clean tungsten (110) surface, reaction [C4H9S]* + AlMe2(OiPr) → Me* + [C4H9S]AlMe(OiPr) (AlMe2(OiPr) = isopropoxodimethylaluminium) at a full inhibitor layer of butanethiol (bound by BuSH → C4H9S* + ½ H2; 6.1 per nm²), surface cell area 1.48 nm², p = 10 Pa | transition-state theory on r²SCAN+rVV10 (remark: not checked against measurements; an inhibitor lifts off the surface, over an unknown barrier; from a constrained structure, not a true saddle; with estimated vibrations) | log10 of the prefactor of the reaction from the adsorbed state in s⁻¹ at 250 °C: 10.7 | log10 of the surface reaction rate constant relative to the adsorbed state, k in s⁻¹, T = 250 °C: -21.1